Calculated properties

When the (100) surface of Gd2B4O9 in P-1 (ending in half a plane of B over O) is calculated with r2SCAN meta-GGA, the position of filled surface states above the valence band edge is 0.30 eV, the empty surface state depth below EC is 0.35 eV and the mean tensile surface stress (τ11 + τ22)/2 is 0.6 N/m.
When the tetragonal CdBaSb₂(105) surface in No. 139 (terminated by Sb over Cd and, on the other side, terminated by Cd over Sb) is calculated with r²SCAN+rVV10, the average surface energy is 0.57 J m-2 and the mean direction-averaged surface stress (tensile positive) is 0.3 N/m.